Calculated properties

compound	symmetry	functional	remark	result
AlSr3As3	Cmce, #64	r²SCAN+rVV10	-	root-mean-square displacement of Sr along one axis at 298 K 0.106 angstrom; root-mean-square displacement of Al along one axis at 298 K 0.094 angstrom; root-mean-square displacement of As along one axis at 298 K 0.100 angstrom
cubic AlNdO3	-	r²SCAN	has imaginary modes	maximum imaginary frequency in the phonon spectrum (given as negative) -191 cm^-1; highest phonon frequency ω_max 825 cm^-1; highest zone-center longitudinal optical phonon frequency 786 cm^-1